Simulation summary

TM gives gamma-molybdenum monocarbide (+3.6% shear strain between [0001] and [11-20]) a density of states within about 0.2 eV of the Fermi level of 0.211 states/eV per atom, a mean Fermi velocity of 5.565 10⁵ m/s, an energy relative to the unstrained cell of 11.38 meV/atom and a shear stress of 9.810 GPa. r2SCAN+rVV10 gives CuAg7 (C2/m, #12) a density of states within about 0.2 eV of the Fermi level of 0.242 states/eV per atom. DFT-r2SCAN gives Bi2PdBa (Cmcm, #63) (on the lattice of BaPdSb2) a density of states within about 0.2 eV of the Fermi level of 0.280 states/eV per atom. SCAN+rVV10 gives CuAg (R-3m, #166) (-0.75% uniaxial strain along [0001]) a density of states within about 0.2 eV of the Fermi level of 0.271 states/eV per atom, a mean Fermi velocity of 12.79 10⁵ m/s, an energy relative to the unstrained cell of 0.683 meV/atom and a uniaxial stress, positive in tension of -1.227 GPa. LDA (VWN) predicts that TbTe (Fm-3m) has a density of states within about 0.2 eV of the Fermi level of 7.674 states/eV per atom, a mean Fermi velocity of 0.449 10⁵ m/s, a spin polarisation near the Fermi level of -94.77 % and a largest spin moment on one atom of 5.598 μB. DFT-PBEsol predicts that Sc4As3S (Cmmm) has a density of states within about 0.2 eV of the Fermi level of 0.233 states/eV per atom, a shear modulus (Hill average) of 63.20 GPa, a Young's modulus (Hill average) of 155.4 GPa, a Poisson's ratio (Hill average) of 0.230, a longitudinal speed of sound in a polycrystal of 6.168 km/s and a transverse speed of sound in a polycrystal of 3.653 km/s. rSCAN gives Cr3Si-type trimolybdenum silicide (-4.5% uniaxial strain along [001]) (remark: doubtful) a density of states within about 0.2 eV of the Fermi level of 0.473 states/eV per atom. rVV10 predicts that TiP-type HfAs (P63/mmc) has a density of states within about 0.2 eV of the Fermi level of 0.317 states/eV per atom. MS2 predicts that AlRh6Zr (P4/mmm, #123) has a density of states within about 0.2 eV of the Fermi level of 0.681 states/eV per atom. optB88-vdW gives SnHgCu2S3Te (Cm, #8) (remark: doubtful: the average over energy may be far from the value at the Fermi level itself, and can even change the other way) a density of states within about 0.2 eV of the Fermi level of 0.043 states/eV per atom. r2SCAN+D3(BJ)-ATM predicts that IrSr2 (Fm-3m, #225) has a density of states within about 0.2 eV of the Fermi level of 0.879 states/eV per atom and a mean Fermi velocity of 3.579 10⁵ m/s. DFT (LDA) predicts that SnHf4BN4 (I4/m, #87) has a density of states within about 0.2 eV of the Fermi level of 0.266 states/eV per atom.